DFT results

With r2SCAN+rVV10 shifted to the HSE06 gap, we obtain for monoclinic C10H10Cl2CuN2 in P21/c, monoclinic a refractive index at 589 nm (at 5° from a) of 1.63, a refractive index at 589 nm (at 18° from b) of 1.87 and a refractive index at 589 nm (at 23° from c) of 1.87.

Calculations on orthorhombic Hf2CuGe4 in Cmcm, orthorhombic with r²SCAN (remark: metallic, and in good metals electrons carry most of the heat) yield an electronic thermal conductivity by Wiedemann Franz at 300 K of 28 W/(m K), a bulk over shear modulus of 1.60, a longitudinal sound speed of 4.82 km/s, a transverse sound speed of 2.82 km/s, a mean sound speed of 3.12 km/s, a Debye temperature of 363 K and a minimum lattice thermal conductivity of 0.89 W/(m K).

With r²SCAN, we obtain for monoclinic RbCm(SO4)2 in P2/c, monoclinic a formation energy of -2.20 eV/atom.

Calculations on monoclinic ZrBr4 in C2/c, monoclinic with r2SCAN+rVV10 yield a distance to the next valence band of 0.04 eV.